compound, symmetry, case, theory, result
2H delafossite copper aluminum oxide, -, "substitutional Co impurity at the Al site (Co_{Al}), 1 in 8", DFT (PBEsol), ΔE_sub 4.8 eV
trigonal Ag1 Co1 Sb2, P-3m1, -, GAM, density of states within about 0.4 eV of the Fermi energy 0.719 states/eV per atom
trigonal Al2 Eu1 Ge2, P-3m1, "neutral antisite Al on the Ge sublattice (Al_{Ge}), 30-atom cell", DFT (PBEsol), density of states within about 0.4 eV of the Fermi energy 1.405 states/eV per atom; spin polarisation near the Fermi level 87.38 %; total spin moment ms of the cell 40.81 μB; maximum atom-resolved spin moment 6.710 μB
TaFeGe, P63mc, -, DFT (PBEsol), lowest zone-centre optic mode frequency (negative when imaginary) 115.2 cm^-1
Nb4Mo, I4/m, "(110) surface, 10.3 Å film", TASK, density of states within about 0.2 eV of the Fermi energy 0.915 states/eV per atom
NbIrCo4, F-43m, "neutral Ir-on-Co antisite, 24-atom cell", DFT (PBEsol), density of states within about 0.4 eV of the Fermi energy 1.393 states/eV per atom; spin polarisation near the Fermi level -42.10 %; total spin moment ms of the cell 18.09 μB; maximum atom-resolved spin moment 1.270 μB
(010)-oriented orthorhombic Mg2 Si1 Zn1 surface, Amm2, 7.8 Å film, WC, work function 3.8 eV
(010)-oriented monoclinic Ba1 O3 Pd1 surface, C2/m, 8.4 Å film, MACE-MPA-0+D3(BJ) (machine-learned potential), E_surf 0.9 J/m^2